First-principles data

In2V2C in #164 / DFT (r2SCAN) / mass per unit volume: 7.27 g/cm3 / energy relative to competing phases: 114 meV per atom / E_coh per atom: 4.59 eV per atom / Fermi-level density of states: 0.47 per eV per atom
orthorhombic perovskite calcium manganate / r²SCAN+U / mass per unit volume: 4.61 g/cm3 / energy relative to competing phases: 12 meV per atom
MnScB4 in #55 / DFT (r2SCAN) / mass per unit volume: 4.51 g/cm3 / energy relative to competing phases: -29 meV per atom / E_coh per atom: 6.03 eV per atom / Fermi-level density of states: 0.25 per eV per atom
Sr3HfTiGeO9 in P3m1 / DFT (r2SCAN) / mass per unit volume: 6.40 g/cm3 / energy relative to competing phases: 16 meV per atom / E_coh per atom: 6.25 eV per atom
Cu4Rh11Nb3 in #65 / DFT (r2SCAN) / mass per unit volume: 11.16 g/cm3 / energy relative to competing phases: 22 meV per atom / E_coh per atom: 5.63 eV per atom / Fermi-level density of states: 0.62 per eV per atom
Be2HfC2 in #164 / DFT (r2SCAN) / mass per unit volume: 7.98 g/cm3 / energy relative to competing phases: 54 meV per atom / E_coh per atom: 6.39 eV per atom / Fermi-level density of states: 0.05 per eV per atom
Y2Cs2S3 in #166 / r²SCAN+rVV10 / mass per unit volume: 3.96 g/cm3 / energy relative to competing phases: 53 meV per atom / E_coh per atom: 4.63 eV per atom / Fermi-level density of states: 0.37 per eV per atom
OsAsSe in #14 / r²SCAN+rVV10 / mass per unit volume: 10.78 g/cm3 / energy relative to competing phases: 22 meV per atom / E_coh per atom: 5.09 eV per atom [experiment: density 10.77 g/cm³ (arsenopyrite type, 298 K, X-ray density)]